## hydroxylated anatase TiO<sub>2</sub>(001) at a terminal OH coverage of 4.7 nm⁻², surface O atom (bonded to 2 Ti, and to Ti of the adsorbate; 1.2 Å below the adsorbate-free surface's top heavy atom) beside the adsorbed product of the step O-H* + O-Ti(NMe2)3* → (O)2Ti(NMe2)2* + HNMe2 (earlier: Ti(NMe2)4 binds at O-H and loses NMe2 as HNMe2), adsorbed at a surface density of 0.78 × 10¹⁴ per cm²
PBEsol ΔSCF on r²SCAN+rVV10 geometries results
remark: its lab check passed, but had no case like this; the real surface's full reconstruction is left out; the product may have lower forms
BE(O 1s) relative to E<sub>vac</sub> of the surface prior to adsorption (single-line experimental calibration): 535.07 eV
O 1s core-level shift with respect to the substrate line: -0.62 eV

## amorphous HfO2 with 6.7 OH per nm², surface O atom (bonded to 2 Hf, and to C of the adsorbate; 1.8 Å below the adsorbate-free surface's top heavy atom) beside reacted CH2 (turned into CH3 (with H from the slab, on O)), coverage 0.84 per nm²
PBEsol ΔSCF on r²SCAN+rVV10 geometries results
remark: its lab check passed, but had no case like this; one small patch, and a learned potential made the glass; other products may be lower
BE(O 1s) relative to E<sub>vac</sub> of the surface prior to adsorption (single-line experimental calibration): 536.00 eV
O 1s core-level shift with respect to the substrate line: 1.49 eV

## low-cristobalite SiO<sub>2</sub> (101) facet terminated by single silanols at 4.9/nm², O atom (in C3H9OSi; bonded to C and Si; accepting an H bond from O) of the adsorbed product of the step O-SiMe3* + H2O2 → O-SiMe2(OMe)* + H2O (earlier: SiMe3(NMe2) binds at O-H and loses NMe2 as HNMe2), adsorbed at a surface density of 0.61 × 10¹⁴ per cm²
PBEsol ΔSCF on r²SCAN+rVV10 geometries results
remark: its lab check passed, but had no case like this; the product may have lower forms
BE(O 1s) relative to E<sub>vac</sub> of the surface prior to adsorption (single-line experimental calibration): 538.28 eV
O 1s core-level shift with respect to the substrate line: 0.34 eV

## Si(100)-(2×1), with one H on each dimer atom, O atom (in H2O, which has no bond to the surface; bonded to 2 H; donating an H bond to O) of reacted H2O2 (split into O (on Si) and H2O (with no bond to the surface)), coverage 0.85 per nm²
r²SCAN ΔSCF on r²SCAN+rVV10 geometries results
remark: other products may be lower
BE(O 1s) relative to E<sub>vac</sub> of the surface prior to adsorption (single-line experimental calibration): 537.71 eV

## clean α-Al<sub>2</sub>O<sub>3</sub>(0001), O atom (bonded to C, and to Al of the surface; one of 2 alike) of intact adsorbed CoCp(CO)2, adsorbed at a surface density of 0.73 × 10¹⁴ per cm²
PBEsol ΔSCF on r²SCAN+rVV10 geometries results
remark: its lab check passed, but had no case like this; less sure, as electrons probably drifted into a level that the hole pulls down
BE(O 1s) relative to E<sub>vac</sub> of the surface prior to adsorption (single-line experimental calibration): 539.84 eV
O 1s core-level shift with respect to the substrate line: 4.37 eV

## pristine MgO (100) facet, O atom (bonded to 2 H, and to Mg of the surface; donating an H bond to O) of intact adsorbed H2O, adsorbed at a surface density of 0.71 × 10¹⁴ per cm²
r²SCAN ΔSCF on r²SCAN+rVV10 geometries results
BE(O 1s) relative to E<sub>vac</sub> of the surface prior to adsorption (single-line experimental calibration): 537.91 eV
O 1s core-level shift with respect to the substrate line: 4.04 eV
O 1s XPS shift due to initial-state effects, measured from the substrate's own peak: 2.55 eV
screening component of the substrate-referenced oxygen 1s binding-energy shift: 1.49 eV

## TiN(001)/monoclinic HfO<sub>2</sub>(010)/TiN(001) capacitor with excess oxygen (3.7 atoms/nm²), O atom (bonded to 3 Hf at 2.00 to 2.13 Å; 2.8 Å from the defect's centre; 4.2 Å into the monoclinic HfO2(010) from the electrode's outer plane) at F on O's site (2.0 Å into the monoclinic HfO2(010) from the electrode's outer plane) in a stack
r²SCAN ΔSCF results
remark: atoms' shifts narrowly missed their lab check; one small model of the interface; the oxide's binding energies are probably too high
O 1s binding energy relative to the Fermi level, calibrated to one measured line: 530.82 eV

## bare non-crystalline InGaZnO<sub>4</sub>, O atom (bonded to C and Si, and to Zn of the surface) of intact adsorbed Si(OEt)4, adsorbed at a surface density of 0.86 × 10¹⁴ per cm²
r²SCAN ΔSCF on r²SCAN+rVV10 geometries results
remark: its lab check passed, but had no case like this; one small patch, and a learned potential made the glass; at best metastable, as a reacted form is lower
BE(O 1s) relative to E<sub>vac</sub> of the surface prior to adsorption (single-line experimental calibration): 538.27 eV
O 1s core-level shift with respect to the substrate line: 2.23 eV
O 1s XPS shift due to initial-state effects, measured from the substrate's own peak: 1.19 eV
screening component of the substrate-referenced oxygen 1s binding-energy shift: 1.04 eV